Calculated properties

* Sc2PdAl (P4/mmm), (110) surface: r2SCAN workfunction 3.85 eV
* AlB2-type NbB2(11-22) surface (#191): r2SCAN+rVV10 workfunction 4.39 eV; vs experiment: NbB2 (P6/mmm): work function = 3.65 eV (probably effective work function, type uncertain, thermionic emission)
* Zr7Pd3(10-10) surface (#186): r2SCAN workfunction 3.61 eV
* ZrGe2(021) surface (#63): r2SCAN workfunction 4.67 eV
* Sc2ZrO(130) surface (#65): r2SCAN+rVV10 workfunction 3.99 eV
* GdPd2Si2(112) surface (#139): r2SCAN workfunction 4.28 eV
* La3Tl (Pm-3m), (211) surface: r2SCAN workfunction 2.95 eV
* Fe2Co3Ga(10-14) surface (#164): RPBE workfunction 4.58 eV